Simulation summary

Crystal & Symmetry & System & Theory & Result \\
\hline
Sn2PtS3Se3 & P3m1 & -1.2% uniaxial strain along [0001] & r²SCAN+D3(BJ) & E_strain 0.271 meV/atom; σ (uniaxial, tension positive) -0.320 GPa \\
ordered PbGe3.5Si1.5 & P3m1 & - & PET-OMat-S (machine-learned potential) & heat of formation 0.18 eV atom⁻¹ \\
Sn2GeSi2 & R-3m & - & TM & average DOS within approximately ±0.2 eV of the Fermi level 0.153 states/eV per atom \\
ZrHf2Mo & P4/mmm & - & LDA & average DOS within approximately ±0.2 eV of the Fermi level 1.428 states/eV per atom; Fermi velocity averaged over the Fermi surface 3.738 10⁵ m/s \\